CHfZr$_{2}$ (P6$_{3}$/mmc, hexagonal) / DFT-r2SCAN / near-Fermi-level density of states (DOS, window half-width ≈ 0.2 eV): 0.495 states/eV per atom / Hill shear modulus: 80.20 GPa / modulus of elasticity (Hill average): 199.0 GPa / elastic stiffness coefficient c$_{11}$: 266.7 GPa / elastic stiffness coefficient c$_{12}$: 81.72 GPa / elastic stiffness coefficient c$_{13}$: 59.34 GPa
Ge$_{2}$Si (I4$_{1}$/amd, tetragonal) / PET-OMAD-S (machine-learned potential) / mean atomic volume: 21.7 Å³ per atom
zinc blende CdSe / DFT-PBEsol / a: 6.090 Å / ρ: 5.627 g/cc / mean nearest-neighbor separation: 2.637 Å / mean Se–neighbor distance (4 nearest neighbors): 2.637 Å; vs experiment: a = 6.077 Å (zinc blende), density = 5.74 g/cm³ (zincblende, 300 K)
AlN$_{2}$Sc (P4/nmm, tetragonal) / HSE03 / calculated smallest valence-to-conduction band gap at the same k-point: 1.068 eV
w-BN / DFT-PBEsol / Hill shear modulus: 389.2 GPa / modulus of elasticity (Hill average): 873.6 GPa / elastic stiffness coefficient c$_{11}$: 949.3 GPa / elastic stiffness coefficient c$_{12}$: 139.3 GPa / elastic stiffness coefficient c$_{13}$: 61.22 GPa; vs experiment: BN (cubic, F-43m): shear modulus = 409 GPa; BN (hexagonal, P63/mmc): Young's modulus = 85.5 GPa (ceramic, 298 K, hot-pressed, parallel to pressing direction)
PbTiO3 (P4mm), +1.5% biaxial strain in the (001) plane / PBEsol on HSE06 bands with spin–orbit coupling / μ$_{h}$ (300 K, directional average): 86.57 cm²/Vs / hole mobility at 300 K averaged over directions in the strained plane: 107.1 cm²/Vs / out-of-plane hole mobility at 300 K (normal to the strain plane): 45.46 cm²/Vs
rock salt BaSe (Fm$\bar{3}$m, cubic), under uniaxial strain of -3% in the [111] direction, other dimensions fixed / DFT-PBEsol / mean nearest-neighbor separation: 3.250 Å / shortest Ba–X distance (X in the first shell): 3.250 Å / maximum first-shell Ba–neighbour separation r$_{max}$: 3.250 Å
CaLi$_{2}$O$_{4}$Pb (I$\bar{4}$2m, tetragonal) / DFT-PBEsol / mean atomic volume: 12.3 Å³ per atom
AlRu (Pm$\bar{3}$m, cubic), with the lattice vectors of RuSi / DFT-r2SCAN / near-Fermi-level density of states (DOS, window half-width ≈ 0.2 eV): 0.677 states/eV per atom / Fermi velocity averaged over the Fermi surface: 6.347 10⁵ m/s / orientationally averaged unscreened plasma frequency: 8.470 eV / ρ$_{0λ}$ averaged over transport directions: 5.358 10⁻¹⁶ Ω m²
C$_{3}$Hf$_{2}$Ti (P$\bar{3}$m1, trigonal) / SevenNet-0 (machine-learned potential) (remark: without LO-TO splitting) / highest optical phonon frequency at Γ: 645 1/cm
delta′-NbN (P63/mmc), -1% biaxial strain in the (0001) plane / SevenNet-0 (machine-learned potential) / minimum optical phonon frequency ω$_{min}$ at the Γ point (imaginary modes negative): 114.0 1/cm
Ta2WCN2 (P3m1) / PET-MAD-S 1.6 (machine-learned potential) / minimum optical phonon frequency ω$_{min}$ at the Γ point (imaginary modes negative): 117.1 1/cm
hexagonal CW, biaxially strained by +0.75% in the (10$\bar{1}$0) plane / DFT-r2SCAN / near-Fermi-level density of states (DOS, window half-width ≈ 0.2 eV): 0.126 states/eV per atom / orientationally averaged unscreened plasma frequency: 3.038 eV / ρ$_{0λ}$ averaged over transport directions: 29.75 10⁻¹⁶ Ω m² / strain energy: 3.321 meV per atom / direction-averaged in-plane stress σ$_{ip}$ (positive for tension): 6.787 GPa
2H-CSi (P6$_{3}$mc, hexagonal) / PBE0@PBE / calculated bandgap: 3.82 eV; vs experiment: band gap = 3.33 eV (2H)
AlB2-type ScB2 (P6/mmm), at 6 GPa / DFT-r2SCAN / near-Fermi-level density of states (DOS, window half-width ≈ 0.2 eV): 0.275 states/eV per atom / Fermi velocity averaged over the Fermi surface: 6.391 10⁵ m/s / orientationally averaged unscreened plasma frequency: 5.677 eV / in-plane Drude plasma frequency: 5.816 eV / bare c-axis plasma frequency ω$_{p}$,c: 5.388 eV / ρ$_{0λ}$ averaged over transport directions: 10.34 10⁻¹⁶ Ω m²
Li2CN2 (I4/mmm), -3% biaxial strain in the (001) plane / DFT-PBEsol / bulk modulus K: 60 GPa
AlGaN$_{2}$ (P4/mmm, tetragonal), -3% [001] uniaxial strain / HSE06@PBE / calculated bandgap: 2.51 eV
IK (Fm$\bar{3}$m, cubic) / DFT-PBE / calculated bandgap: 3.85 eV; vs experiment: band gap = 6.3 eV (direct)
GePdSi (P4/nmm, tetragonal) / DFT-PBEsol / near-Fermi-level density of states (DOS, window half-width ≈ 0.2 eV): 0.481 states/eV per atom / orientationally averaged unscreened plasma frequency: 7.736 eV / in-plane Drude plasma frequency: 7.630 eV / bare c-axis plasma frequency ω$_{p}$,c: 7.945 eV / ρ$_{0λ}$ averaged over transport directions: 7.696 10⁻¹⁶ Ω m² / in-plane ρ$_{0}$ × λ (⊥ c): 7.922 10⁻¹⁶ Ω m²
GeMgP$_{2}$ (P3m1, trigonal) / PET-MAD-S 1.6 (machine-learned potential) / mean atomic volume: 22.6 Å³ per atom
antifluorite Na$_{2}$Te / DFT-PBEsol / a: 7.255 Å / ρ: 3.020 g/cc / mean nearest-neighbor separation: 3.141 Å / shortest Te–X distance (X in the first shell): 3.141 Å / maximum first-shell Te–neighbour separation r$_{max}$: 3.141 Å; vs experiment: a = 7.32 Å (CaF2 type), density = 2.9 g/cm³
NbRuRhGa (P4mm) / r2SCAN+D3(BJ) / near-Fermi-level density of states (DOS, window half-width ≈ 0.2 eV): 0.627 states/eV per atom / Fermi velocity averaged over the Fermi surface: 4.092 10⁵ m/s
half-Heusler AsNaZn / DFT-PBEsol / formation energy from the elements: -0.24 eV per atom
GaBO3 (R-3c), on the lattice of InBO3 / PBE0@PBE / calculated smallest valence-to-conduction band gap at the same k-point: 4.372 eV